compound & symmetry & functional & result \\
\hline
LuYO3 & P3m1 & BLYP & direction-averaged hole mass mh (harmonic mean) 0.904 mₑ \\
calcium gallium germanide Ca₂GaGe & Amm2, no. 38 & PBEsol & N(E) within ~0.2 eV of EF 0.309 states/eV per atom; mean carrier speed at the Fermi energy 4.263 10⁵ m/s \\
GdY3V4O16 & C222 & PBE+U & maximum local spin moment 6.840 μB \\
ordered Sc₀.₅In₀.₅N & C2/c, no. 15 & PET-MAD-S 1.6 (machine-learned potential) & ΔHf -1.06 eV per atom \\